First-principles data

TiAgSi2 (space group P4/nmm) by HSE => density of states within about 0.2 eV of the Fermi level 0.452 states/eV per atom
MoCo4Al5 (space group P4/mmm), (001) in-plane biaxial strain of -1.2% by HSE => density of states within about 0.2 eV of the Fermi level 0.296 states/eV per atom, energy relative to the unstrained cell 4.510 meV/atom, mean in-plane stress, positive in tension -5.099 GPa
BaNa6Sb (space group R-3m) by r²SCAN => density of states within about 0.2 eV of the Fermi level 0.498 states/eV per atom
IrPt (space group I4_1/amd), with the lattice vectors of IrCo by r²SCAN => density of states within about 0.2 eV of the Fermi level 0.755 states/eV per atom, mean Fermi velocity 6.271 10⁵ m/s
chromium monosilicide (CrSi) (space group P2_1/c), under uniaxial strain of -3% in the [100] direction, other dimensions fixed by r²SCAN => density of states within about 0.2 eV of the Fermi level 0.553 states/eV per atom, uniaxial stress, positive in tension -15.53 GPa
manganese monotelluride (MnTe) (space group P4/nmm) by rVV10 (remark: not the ground state) => density of states within about 0.2 eV of the Fermi level 0.850 states/eV per atom, spin polarisation near the Fermi level 40.30 %, largest spin moment on one atom 1.724 μB [expt.: MnTe (NiAs type, P63/mmc): ordered moment = 5 μB (for Mn)]
BaMg2LaFe (space group P4/mmm) by LAK => density of states within about 0.2 eV of the Fermi level 0.796 states/eV per atom
MoReS4, sheet by optB88-vdW => density of states within about 0.2 eV of the Fermi level 0.568 states/eV per atom
Hf3S4SeTe (space group P3m1), (0001) in-plane biaxial strain of +0.8% by r2SCAN+D3(BJ) => density of states within about 0.2 eV of the Fermi level 0.190 states/eV per atom, energy relative to the unstrained cell 0.966 meV/atom, mean in-plane stress, positive in tension 1.023 GPa
ordered IrNiGe0.5Si0.5 (space group P4mm) by r2SCAN-L => density of states within about 0.2 eV of the Fermi level 0.899 states/eV per atom
Y2AuMg (space group Fm-3m) by HSE => density of states within about 0.2 eV of the Fermi level 0.561 states/eV per atom, mean Fermi velocity 5.476 10⁵ m/s
MoCo2Cu (space group I4/mmm) by TM => density of states within about 0.2 eV of the Fermi level 0.619 states/eV per atom, mean Fermi velocity 3.567 10⁵ m/s
Ti4AlC2O (space group P-6m2) by HSE => density of states within about 0.2 eV of the Fermi level 0.264 states/eV per atom, shear modulus (Hill average) 146.4 GPa, Young's modulus (Hill average) 348.2 GPa, elastic constant C11 404.2 GPa, elastic constant C12 77.91 GPa, elastic constant C13 85.26 GPa
Co3AgCu3 (space group I4mm) by r²SCAN => density of states within about 0.2 eV of the Fermi level 0.471 states/eV per atom, spin polarisation near the Fermi level -49.02 %, largest spin moment on one atom 1.875 μB
Ta2NbN3 (space group P-6), (0001) in-plane biaxial strain of -1.5% by r²SCAN => density of states within about 0.2 eV of the Fermi level 0.092 states/eV per atom, energy relative to the unstrained cell 11.53 meV/atom, mean in-plane stress, positive in tension -10.73 GPa
HfNi2Si2 (space group I4/mmm), under uniaxial strain of +1% in the [110] direction, other dimensions fixed by GGA-PBEsol => density of states within about 0.2 eV of the Fermi level 0.519 states/eV per atom, energy relative to the unstrained cell 1.065 meV/atom, uniaxial stress, positive in tension 2.764 GPa
Y2CuGe6 (space group Amm2) by SCAN => density of states within about 0.2 eV of the Fermi level 0.229 states/eV per atom
Sc2CoGaGe (space group C2/m) by GGA-PBEsol => density of states within about 0.2 eV of the Fermi level 0.679 states/eV per atom
VCo (space group Pm-3m), uniaxial [111] strain of +1.5% by HSE03 => density of states within about 0.2 eV of the Fermi level 0.296 states/eV per atom, spin polarisation near the Fermi level 56.37 %, largest spin moment on one atom 1.801 μB
Zr6RuRh (space group I4/mmm), -3.6% (001) biaxial strain, out-of-plane dimension fixed by r²SCAN => density of states within about 0.2 eV of the Fermi level 0.789 states/eV per atom, energy relative to the unstrained cell 51.14 meV/atom, mean in-plane stress, positive in tension -12.16 GPa
Ge3Se (space group Cmcm) by optB88-vdW => density of states within about 0.2 eV of the Fermi level 0.456 states/eV per atom
Ca3Y (space group P4/mmm) by optPBE-vdW => density of states within about 0.2 eV of the Fermi level 1.864 states/eV per atom, mean Fermi velocity 1.656 10⁵ m/s, energy relative to the P4/nmm structure 55.39 meV/atom
RuCo4Al5 (space group P4/mmm) by BEEF-vdW => density of states within about 0.2 eV of the Fermi level 0.407 states/eV per atom
CaZrPI (space group R3m), with the lattice vectors of SrZrPI by MS0 (remark: doubtful: the average over energy may be far from the value at the Fermi level itself, and can even change the other way) => density of states within about 0.2 eV of the Fermi level 0.428 states/eV per atom